Within r²SCAN, Al<sub>2</sub>NbZr<sub>3</sub>C<sub>2</sub> (P3m1, No. 156) is found to have a lattice parameter a of 3.258 Å and a cell parameter along the c axis of 14.43 Å. Ni<sub>2</sub>RhFe (P4/mmm, No. 123) was studied in r²SCAN, where its C<sub>13</sub> equals 165.4 GPa, its C<sub>33</sub> equals 314.5 GPa, its C<sub>44</sub> equals 142.1 GPa, its maximum local spin moment equals 3.279 μ_B and its Voigt-Reuss-Hill Poisson ratio ν<sub>VRH</sub> equals 0.294. A neutral gold antisite on the calcium site (Au<sub>Ca</sub>) in Au<sub>4</sub>YCa<sub>3</sub> (Im-3m, No. 229) (simulation box of 32 atoms) was studied in r2SCAN+rVV10, where its density of electronic states g(E) within roughly 0.4 eV on either side of the Fermi level equals 0.584 states/eV per atom. Pb<sub>2</sub>GeBr<sub>6</sub> (P-31m, No. 162) was studied in rev-vdW-DF2, where its incompressibility equals 16 GPa.